First-principles data

Within DFT (PBE), ordered Cd0.25Zn0.75Se0.5S0.25Te0.25 [Cmm2] is found to have a density of 5.082 g/cm³, a mean nearest-neighbour distance of 2.478 Å, an a-axis length of 8.312 Å, a lattice parameter b of 8.333 Å, a c lattice constant of 11.81 Å and an avg. distance from Se to its 4 NNs of 2.571 Å.

Within r2SCAN+D3(BJ)-ATM, Sc3In3Ga2BAl3N12 [P3] is found to have a CBM effective mass of 0.25 m_e.

Within HSE06@PBE, the (001) surface of rock-salt MgSe [Fm-3m] (8.2 Å film) is found to have an electron affinity χ of 3.17 eV.

Within SevenNet-l3i5+D3(BJ) (machine-learned potential), a two-dimensional (2D) nanosheet of BiSbSe2Te [R-3m] (1 layer) is found to have a formation energy from the elements of -0.19 eV atom⁻¹.